First-principles data

Task: estimate the WC result for body-centered cubic tantalum.
Answer: density of states within about 0.2 eV of the Fermi level 1.304 states/eV per atom and mean Fermi velocity 6.166 10⁵ m/s

Q: What does PBE give for Zn2SSe [P-4m2] (+3% biaxial strain in the (001) plane)?
A: The strain normal to the (001) plane is -3.472 %.